| Formula | Symmetry | Method | Remark | Bulk/shear modulus ratio | P-wave velocity VP [km s⁻¹] | Shear-wave speed cs [km s⁻¹] | Average acoustic velocity [km s⁻¹] | Debye temperature [K] | Amorphous limit of the lattice thermal conductivity [W/mK] | experiment |
|---|---|---|---|---|---|---|---|---|---|---|
| Co3YGe2 | P6/mmm, #191 | r²SCAN | metallic, and in good metals electrons carry most of the heat | 1.55 | 6.22 | 3.66 | 4.06 | 498 | 1.3 | - |
| Rh4Ni2Zr2B | I4/mmm, #139 | r²SCAN | metallic, and in good metals electrons carry most of the heat | 2.52 | 5.89 | 3.00 | 3.36 | 419 | 1.2 | - |
| VMnRu2 | P4/mmm | r²SCAN | metallic, and in good metals electrons carry most of the heat | 2.19 | 6.15 | 3.28 | 3.66 | 457 | 1.2 | - |
| C8H18N2NiP2S2 | P21/c | r²SCAN+rVV10 | - | 1.84 | 3.37 | 1.89 | 2.11 | 287 | 0.83 | - |
| TaNb4Mn5 | P4/mmm | r²SCAN | metallic, and in good metals electrons carry most of the heat | 2.14 | 6.29 | 3.38 | 3.77 | 464 | 1.2 | - |
| La8P3Se5 | R-3m | r²SCAN+rVV10 | metallic, and in good metals electrons carry most of the heat | 1.80 | 4.71 | 2.66 | 2.96 | 290 | 0.61 | - |
| Rh2TiMg | P4/mmm, #123 | r²SCAN | metallic, and in good metals electrons carry most of the heat | 1.96 | 5.86 | 3.23 | 3.60 | 437 | 1.1 | - |
| Al2NiTi3C | Fd-3m, #227 | r²SCAN | metallic, and in good metals electrons carry most of the heat | 1.46 | 8.20 | 4.90 | 5.43 | 683 | 1.8 | - |
| C6H16MgO8 | P21/c, #14 | r²SCAN+rVV10 | - | 3.36 | 5.01 | 2.31 | 2.60 | 382 | 1.3 | - |
| Sr9Sb3N2 | P-3m1, #164 | r²SCAN+rVV10 | metallic, and in good metals electrons carry most of the heat | 1.41 | 4.10 | 2.47 | 2.74 | 261 | 0.52 | - |
| TiTa2Si | Cmcm | r²SCAN | metallic, and in good metals electrons carry most of the heat | 2.65 | 5.00 | 2.51 | 2.81 | 327 | 0.85 | - |
| cobaltite (cobalt sulfarsenide) | - | r²SCAN | - | 1.19 | 6.88 | 4.33 | 4.77 | 584 | 1.5 | - |
| Sr2Rh4InAs3 | P-4m2 | r²SCAN | metallic, and in good metals electrons carry most of the heat | 2.65 | 4.68 | 2.34 | 2.63 | 292 | 0.72 | - |
| TiZrSc2P4 | P2/m, #10 | r²SCAN | metallic, and in good metals electrons carry most of the heat | 1.55 | 7.38 | 4.35 | 4.82 | 549 | 1.3 | - |
| V2F7 | C2/c, #15 | r²SCAN+U | - | 1.41 | 4.18 | 2.52 | 2.79 | 342 | 0.87 | - |
| chalcopyrite zinc tin phosphide | I-42d, #122 | r²SCAN | - | 1.69 | 5.40 | 3.11 | 3.45 | 363 | 0.81 | Debye temperature = 352 K (chalcopyrite) |
| NbScMg2O6 | R3, #146 | r²SCAN | - | 1.89 | 8.20 | 4.57 | 5.09 | 682 | 2.0 | - |
| AlRbAs2O7 | P-1, #2 | r²SCAN | - | 1.35 | 5.45 | 3.33 | 3.67 | 455 | 1.2 | - |
| C16H8O8Th | C2/c | r²SCAN+rVV10 | - | 2.77 | 4.20 | 2.07 | 2.33 | 294 | 0.83 | - |
| NiPS | Pbcn, #60 | r²SCAN+rVV10 | - | 1.45 | 5.78 | 3.46 | 3.83 | 456 | 1.1 | - |
| Ba4Bi2S | I4/mmm | r²SCAN+rVV10 | - | 2.04 | 3.04 | 1.66 | 1.85 | 156 | 0.28 | - |
| Ga2RhCa2 | C2/m, #12 | r²SCAN | metallic, and in good metals electrons carry most of the heat | 2.14 | 4.36 | 2.34 | 2.62 | 277 | 0.64 | - |
| Pd4Sr2As3 | I-4m2, #119 | r²SCAN | metallic, and in good metals electrons carry most of the heat | 2.83 | 4.31 | 2.11 | 2.37 | 256 | 0.63 | - |
| Sn2Y4C | I4/mmm, #139 | r²SCAN | metallic, and in good metals electrons carry most of the heat | 1.53 | 4.96 | 2.93 | 3.25 | 326 | 0.68 | - |
| GaNi2Zr2 | P4/mbm, #127 | r²SCAN | metallic, and in good metals electrons carry most of the heat | 2.52 | 5.43 | 2.77 | 3.10 | 366 | 0.96 | - |
| orthorhombic rubidium perchlorate | - | r²SCAN | - | 2.64 | 3.01 | 1.51 | 1.69 | 197 | 0.51 | - |
| IrCa3Si3 | Cmcm, #63 | r²SCAN | metallic, and in good metals electrons carry most of the heat | 1.57 | 5.69 | 3.34 | 3.70 | 401 | 0.91 | - |
| half-Heusler BiNiHo | - | r²SCAN | - | 1.60 | 3.91 | 2.28 | 2.53 | 269 | 0.60 | - |
| LiYF4 | I41/a | r²SCAN | - | 2.58 | 5.76 | 2.91 | 3.26 | 425 | 1.2 | - |
| YScCr2B8 | Pmc21 | r²SCAN | metallic, and in good metals electrons carry most of the heat | 0.98 | 10.2 | 6.69 | 7.32 | 1032 | 2.9 | - |
| BiAg2BaP | P4/nmm, #129 | r²SCAN+rVV10 | metallic, and in good metals electrons carry most of the heat | 2.42 | 3.51 | 1.81 | 2.03 | 207 | 0.47 | - |
| CdCa2O2Cl2 | C2/m, #12 | r²SCAN | - | 2.37 | 4.92 | 2.56 | 2.86 | 314 | 0.76 | - |